crystal, symmetry, system, method, remark, result
monoclinic hafnium(IV) oxide, -, "C-Nb pair (CO–NbHf), charge +3, on the O site with 3 Hf at 2.04 to 2.14 Å, atom: Nb with 6 O at 1.96 to 2.29 Å and 1 C at 2.02 Å, part of the defect", r2SCAN, -, QTAIM atomic charge of Nb in the ground state 2.55 e
initially bare α-MoO3(010) with 5.4 × 10¹⁴ O atoms/cm² each replaced by 2 Cl, -, "reaction O(surface) + Cl2(g) → 2 Cl(surface) + 1/2 O2(g), 1.29 nm^2 surface supercell", rev-vdW-DF2//r²SCAN+rVV10, "not checked against measurements; a rebuilt layer, which a real surface needn't reach; the slab may be too thin", mean energy of reaction for building up this coverage from zero 0.50 eV
inward hopping of O atoms at the CoSi2(110) surface with Co/Si termination, -, "4.9 oxygen adatoms per square nanometer (4 per cell), all left on the surface but the most weakly bound, which moves from its best surface site to its best buried site no deeper than 2.15 Å", BEEF-vdW + harmonic transition-state theory on rescaled rev-vdW-DF2 geometries and vibrations, not checked against measurements, log₁₀[k(200 °C)/s⁻¹] -18.3; log₁₀[k(300 °C)/s⁻¹] -12.9; log₁₀[k(400 °C)/s⁻¹] -9.0
hydrogen interstitial (H_i) in amorphous In-Zn oxide with In:Zn = 1:3, -, "N = 153 atoms, sample 3, EF − E_CBM = 0, with respect to ½H2", DD-PBE0, "a learned potential made the glass; the activation energy is too high, to judge by measurements", "E_f + Em (lowest formation energy, long-range migration barrier), q = +1 0.13 eV"
reaction IrCp(CO)2* + O* → IrCp(CO)* + CO2* on Ir(111) precovered with 7.4 O per nm², -, cell cross-section 1.61 nm^2, r²SCAN+rVV10//rev-vdW-DF2, "the same calculation in rev-vdW-DF2 missed its lab check on clean surfaces' barriers; the barrier may be far too high, as the path may not begin at the reactant's lowest pose; it binds differently on the clean surface; the clean surface's cell may differ in width; the clean surface's value is doubtful", "change in apparent activation energy relative to the clean surface, both measured from the gas phase 2.27 eV"
β-Si3N4 (0001) surface without adsorbates, -, "Si atom (bonded to H and 3 Cl, and to N of the surface) of intact adsorbed SiHCl3, adsorbed at an areal density of 0.67/nm²", r²SCAN ΔSCF on r²SCAN+rVV10 geometries, "its lab check passed, but had no case like this; the surface is metastable, as it has a lower form; at best metastable, as a reacted form is lower", initial-state contribution to the Si 2p3/2 core-level shift relative to the substrate peak 2.77 eV
Al3InAs4, P-43m, "Co incorporated on the In sublattice (CoIn), ordered alloy", DD-RSH-CAM, -, "shortest Co–As bond length, q = 0 2.50 Å; magnitude of the Co displacement from its lattice site for defect charge 0 0.00 Å; shortest Co–As bond length, q = -1 2.49 Å; magnitude of the Co displacement from its lattice site for defect charge -1 0.00 Å"
nickel monosilicide (NiSi), Pnma, "vacancy-assisted Os migration, replacing nickel, paired with a nickel vacancy, b the shortest and c the longest axis", r2SCAN, not checked against measurements, solute–vacancy binding energy (positive = attractive) 0.16 eV
monoclinic ZrO2(001) hydroxylated to 7.5 bridged OH groups/nm², -, "Ta atom (in C8H24N4Ta; bonded to 4 N, and to 2 O of the surface) of the adsorbed product of the step O-H* + Ta(NMe2)5 → O-Ta(NMe2)4* + HNMe2, adsorbed at an areal density of 0.93/nm²", r²SCAN ΔSCF on r²SCAN+rVV10 geometries, not checked against measurements; the product may have lower forms; less sure for a transition metal in a compound, Ta 4f7/2 core-level shift vs. Ta bonded to 5 N in gas-phase pentakis(dimethylamido)tantalum 0.73 eV; initial-state part of the Ta 4f7/2 shift (relative to Ta bonded to 5 N in gaseous Ta(NMe2)5) 1.65 eV; final-state (screening) part of the Ta 4f7/2 shift (relative to Ta bonded to 5 N in gaseous Ta(NMe2)5) -0.92 eV
intermediate in the aqueous cleavage of the Ge-O bond of Ge(OH)3-OH by OH⁻, -, "3 further explicit waters, etchant at 1 mol/L, associative path; at this point: adduct", ωB97M-V/SMD//B3LYP-D4, -, Wiberg bond index (WBI) for the Ge-O bond to the departing group 0.57; intrinsic atomic orbital partial charge on the central germanium atom 1.71 e; leaving O atom charge (IAO) -0.88 e
Ga vacancy with added 2 H near the interface of Al2O3 on As-terminated In0.5Ga0.5As(001), -, "5.4 Å deep in In0.5Ga0.5As, interface 1, top As-terminated In0.5Ga0.5As(001)/Al2O3 interface", r2SCAN, one site in one model; one charge is only metastable; the same calculation in HSE06 missed its lab check, "E(+1/0) − EV, with EV of In0.5Ga0.5As -0.25 eV; E(+1/-1) − EV, with EV of In0.5Ga0.5As -0.20 eV; E(0/-1) − EV, with EV of In0.5Ga0.5As -0.15 eV"
amorphous oxide of In and Zn in the atomic ratio 1:1, -, "Zn atom (bonded to 4 O at 1.98 to 2.08 Å), defect-free, melt-quenched sample 5", r2SCAN, "such values missed their lab check; a learned potential made the glass; the sign means little, as η is near 1", zinc-67 quadrupolar coupling C_Q 15.8 MHz; η (EFG) 0.94
gaseous HfCl4(CO), -, name: carbonyltetrachlorohafnium, binary-encounter-Bethe (BEB) theory on G0W0 levels//ωB97X-D3(BJ), not checked against measurements, "k_ion (Maxwellian electrons, kBT = 2 eV) 3e-16 m³/s; k_ion (Maxwellian electrons, kBT = 3 eV) 3.2e-15 m³/s; k_ion (Maxwellian electrons, kBT = 5 eV) 2.4e-14 m³/s; k_ion (Maxwellian electrons, kBT = 10 eV) 1.4e-13 m³/s"
vacuum-separated Hf0.5Zr0.5O2 (001) slab containing 6 cation planes and constructed from the non-centrosymmetric orthorhombic structure (space group Pca2_1), -, "slab with 1 H2O taken up per side in a 26 Å² cell, c as the polar axis, Hf planes alternating with Zr planes, positive/negative faces defined as cut", HSE06 on r²SCAN+rVV10 geometries, "not checked against measurements; the film left that phase as it relaxed, and what it became depends on the search; sensitive to the arrangement of H", vacuum level step across the film (positive-polarization side minus negative-polarization side) -0.42 eV
freestanding (111)-oriented brookite (Pbca) TiO2 film 4 cation layers thick, -, "Miller indices referred to a 9.2 × 5.4 × 5.1 Å cell, 4 H2O adsorbed per 74 Å² surface cell on each side", r²SCAN+rVV10, not checked against measurements, "average M–OH bond length for surface OH coordinated to 2 cations 2.03 Å; Bader group charge averaged over surface OH species with 2-fold cation coordination -0.62 e; average M–H2O bond length for surface H2O coordinated to 1 cation 2.13 Å; avg. H2O Bader charge (at the surface, bound to 1 cation) 0.03 e"
a-Al2O3 (7.2 OH/nm²), -, "surface Al atom (bonded to 4 O; 3.0 Å below the adsorbate-free surface's top heavy atom) beside the adsorbed product of the step O-H* + InMe3 → O-InMe2* + CH4, adsorbed at an areal density of 0.90/nm²", HSE06 ΔSCF on r²SCAN+rVV10 geometries, "its lab check passed, but had no case like this; one small patch, and a learned potential made the glass; the surface is metastable, as it has a lower form; the product may have lower forms", Al 2p3/2 CLS relative to the substrate component 0.46 eV
antiparallel bilayer of Bi2Te3 sliding from AbCaB CbAcB to AbCaB AcBaC stacking, -, "stacking order: bottom → top, anions: uppercase", LDA, not checked against measurements, shear domain wall energy γDW from the Frenkel-Kontorova model 1.009 eV/nm; Frenkel-Kontorova tensile soliton energy 1.671 eV/nm; width of a tensile domain wall in the Frenkel–Kontorova model 4.53 nm
ZrCl4* on Al-terminated D0₂₃ (tI16) ZrAl3(110), -, -, optB88-vdW//rev-vdW-DF2, the same calculation in rev-vdW-DF2 missed its lab check, "surface binding energy of the adsorbate, Eb (negative if bound) -2.44 eV; formation energy relative to Zr(s), HCl(g) and H2(g) -8.23 eV"
TaSi2, P6222, "Ir migration by the vacancy mechanism, on Ta's site, paired with a vacancy of Ta", r2SCAN, -, net Bader charge of the Ir atom in the transition state -1.23 e; transition-state iridium magnetic moment 0.01 μ_B; defect relaxation volume in the saddle-point configuration -0.1 Å^3; shortest Ir-Si interatomic distance at the saddle point 2.54 Å; shortest Ir-Ta interatomic distance at the saddle point 3.15 Å
MgO, Fm-3m, "Pb on Mg's site, charge +1, spin 1/2, about Oh symmetry, nucleus: Mg with 6 O at 2.03 to 2.11 Å, 4.27 Å from the atom with the most spin, mean of 6 alike", DD-PBE0 on HSE06 geometries, the isotropic part lacks core polarization, isotropic hyperfine constant a(²⁵Mg) -3.56 MHz; anisotropic ²⁵Mg hyperfine coupling constant b (A∥ = a + 2b) -0.39 MHz
rhodium monosilicide (RhSi), Pnma, "Cl in an interstitial position (Cl_i), alternative low-energy site, Cl kicks out a host Si atom and occupies its site, coordinated by 6 Rh and 1 Si, 0.48 Å from the nearest ideal Si position, with host Si displaced off-lattice", r2SCAN, -, "Cl LVM energy (lowest of 3 modes, fixed host) 27 meV; intermediate ħω of the three localized Cl modes in a rigid host lattice 36 meV; highest vibrational mode energy ħω of Cl (host atoms fixed) 42 meV"
Al-terminated NiAl(100) slab with one Sn atom substituted for Al in its uppermost atomic plane, -, -, rev-vdW-DF2, this method missed its lab check on pure metals; the clean slab may be magnetic, ΔE_sub for host + α-Sn(s) → Sn-substituted host + Al(s) -0.19 eV
wurtzite AlN with 8.33% Y on the cation sublattice, -, "(0001)-oriented film at +3% biaxial strain, single Al44Y4N48 special quasirandom structure, lowest unconstrained polarization-switching path found for 48 formula units", LDA, not checked against measurements, ΔEsw (switching barrier) 61.8 meV per formula unit
"Br-adsorbed Si(111) (θ = 2.6 Br/nm², clean starting surface: 2×2 with adatoms and rest atoms)", -, 1.53 nm^2 surface supercell, r²SCAN+rVV10, this method missed its lab check on level shifts, HOMO level of the slab's upper half relative to vacuum -5.04 eV; LUMO level of the upper half of the slab relative to vacuum -4.54 eV